Computed values

| formula | symmetry | case | functional | remark | result |
|---|---|---|---|---|---|
| Bi-doped Si3Ge (P-4m2, 1.5×10²¹ cm⁻³, 12.5% of Ge sites substituted) | - | ordered alloy, periodic dopants in charge state q = 0, undoped lattice parameters from r2SCAN, w/o SOC | TASK on r2SCAN geometries | not checked against measurements | rigid-band Fermi level above the CBM of the pristine host at the same electron density 0.611 eV; rigid-band density of states at the Fermi level of the undoped host at the same electron concentration 6.1e+21 per eV per cm³ |
| a-SiO2 (4.1 OH/nm²) | - | reaction [C4H9O3P]H* + HfCl4 → [C4H9O3P]HfCl3* + HCl at a full inhibitor layer of butylphosphonic acid (bound by BuPO3H2 + OH* → PC4H10O3* + H2O; 3.4 per nm²), supercell area of 1.45 nm² | rev-vdW-DF2//r2SCAN+rVV10 | not checked against measurements; an unconfirmed saddle; one patch of a glass that a learned potential made; the slab has a lower form | energy of the transition state with respect to the separated reactants -0.84 eV; reaction barrier from the adsorbed state 0.78 eV |
| loss of OH from gas-phase IrO2(OH)⁺ to form IrO2⁺ | - | - | ωB97M-V//ωB97X-D3(BJ) | not checked against measurements; the double hybrid and the other functionals disagree | D(0 K) 3.72 eV |
| 180° wall between polar domains on the (10-10) plane of wurtzite Al0.833Sc0.167N | - | zigzag inversion domain wall IDB*, one random distribution of the alloying elements, 216 sites in the model | r2SCAN+rVV10 | - | single-domain lattice constant a 3.179 Å; unit-cell edge c of a single domain 5.005 Å |
| Si | Fd-3m | Se on Si's site at the intrinsic stacking fault on (111), charge 0, relative to its site in the bulk | PBEsol on rescaled r2SCAN geometries (VASP) | not checked against measurements | site energy at 0.4 Å from the fault center (hexagonal stacking) -0.163 eV; site energy at 2.8 Å from the fault center (hexagonal stacking) 0.075 eV |
| hexagonal La2O3 | P-3m1, #164 | silicon-for-lanthanum substitution, charge -1, atom: O with 1 Si at 1.73 Å and 3 La at 2.51 to 2.75 Å, 1.7 Å from the defect | PBEsol ΔSCF on r2SCAN geometries | such values missed their lab check | O 1s XPS chemical shift vs. the equivalent site in the defect-free crystal 0.51 eV; O 1s BE shift referenced to the mean over O sites in the pristine host 0.64 eV |
| CHCHCHCHCHC(ads) → CHCHCHCHC(ads) + CH(ads) on γ-TiAl(110) with Al termination | - | - | RPBE//rev-vdW-DF2 | - | activation barrier relative to the adsorbed reactant 0.72 eV |
| NbBr5(a) + Si(a) → NbBr4(a) + SiBr(a) on NbSi2(10-12) (Si-terminated) | - | - | harmonic transition-state theory on optB88-vdW//rev-vdW-DF2 | the same calculation in rev-vdW-DF2 missed its lab check on barriers; further bonds break past the saddle | log10 of the site-normalized forward rate constant in s⁻¹ at unit coverages, 200 °C 7.4; log10 of the site-normalized forward rate constant in s⁻¹ at unit coverages, 300 °C 8.3; log10 of the site-normalized forward rate constant in s⁻¹ at unit coverages, 400 °C 9.0; log10 of the site-normalized backward rate constant in s⁻¹ at unit coverages, 300 °C 1.5 |
| hydrogenated amorphous silicon carbonitride (SiCN:H) with 21% H (modelled as Si46N32C26H28) | - | one Kr atom, at one cell's bottleneck, in a ring of 11 Si, 5 C and 6 N atoms, centred 1.73 Å from the nearest atom of the undisturbed glass, closest contact Kr to H 2.34 Å | r2SCAN+rVV10 | the glass is a bond-switching model | jump distance 4.8 Å; largest net host-atom displacement for the hop across the barrier 0.4 Å; ETS − E(shallower site) for that single hop at coarser settings 0.90 eV; ETS − E(deeper site) for that single hop at coarser settings 1.05 eV |
| B at the Σ7 (321)[-111] symmetric tilt grain boundary in bcc Mo | - | 1 solute atom per 0.93 nm² | DFT (PBEsol) | the same calculation in r2SCAN missed its lab check | E_seg at the most stable segregation site, relative to an interstitial site in bulk Mo (negative if bound) -2.86 eV |
| rutile TiO2 with 2 Al for Ti and 2 interstitial Li in 8 formula units | - | lowest arrangement found, stress-free, space group C2, the ideal rutile cell's axes a ≤ b | r2SCAN+rVV10 | not checked against measurements | lattice constant a 4.601 Å; length of lattice vector b 4.728 Å; c-axis lattice constant 2.889 Å; Vf.u. 31.42 Å3; maximum deviation from 90° of the angles between lattice vectors 0.7 deg |
| sapphire (Al2O3) | - | interstitial carbon, spin state with total moment 1 μB for defect charge +1 and 0 μB for defect charge 0, metastable form of the defect at charge 0 | HISS | one charge is never the lowest (negative U); one vibration describes it poorly; such values missed their lab check | Huang–Rhys factor on the q = +1 potential energy surface, starting from the q = 0 structure 26; effective mode energy in charge state +1, one-dimensional +1/0 configuration coordinate 93 meV; Huang–Rhys factor on the q = 0 potential energy surface, starting from the q = +1 structure 45; effective mode energy in charge state 0, one-dimensional +1/0 configuration coordinate 68 meV; free-to-bound emission linewidth at 0 K (hole capture in charge state 0) 0.58 eV |
| the aqueous oxidation of the Si-Si bond of SiH(OH)-SiH2 in the ring SiH(OH)(SiH2)4 (a cluster model of amorphous silicon) by HO2⁻ | - | 3 further explicit waters, etchant at 1 mol/L, multistep oxidation | LC-ωPBE-D3(BJ)/SMD//B3LYP-D4 | this method missed its lab check | effective activation Gibbs energy at 25 °C (maximum rise above the lowest preceding minimum, reactants included) 40.7 kJ/mol; decadic logarithm of the Eyring–Polanyi rate per bond in s⁻¹ at 25 °C with etchant at 1 mol dm⁻³ 5.7 |
| five-coordinate site of α-AlF3(01-12) | - | reaction AlH2* + F* + SiH4(g) → AlH3* + SiH3F(g) at a top Al atom (originally bonded to 5 F), cell area 1.92 nm² | rev-vdW-DF2//r2SCAN+rVV10 | not checked against measurements | energy change on ligand uptake 1.07 eV |
| amorphous InGaZnO4 with a low mass density of 5.24 g cm⁻³ | - | In atom (neighbours O at 2.05, 2.05, 2.10 and 2.10 Å; nearest metal Zn at 3.24 Å; 3.48 Å from the defect) at interstitial H (charge 0; as H on metal; nearest metals In at 2.3 Å, Ga at 3.1 Å, In at 3.1 Å, Zn at 3.2 Å and In at 3.2 Å) | DFT (r2SCAN) | a learned potential made the glass; this form is never the stable one in HSE06 | atomic s spin population ρs in the PAW sphere -0.001 electrons; atomic p spin population (PAW sphere) -0.001 electrons; spin-up minus spin-down d occupation in the atom's PAW sphere 0.000 electrons |
| gas-phase dissociation SiF3(OSiMe3) → SiF2(OSiMe3) + F | - | - | r2SCAN-D4//ωB97X-D3(BJ) | not checked against measurements | energy required to break the bond at T = 0 K 6.89 eV |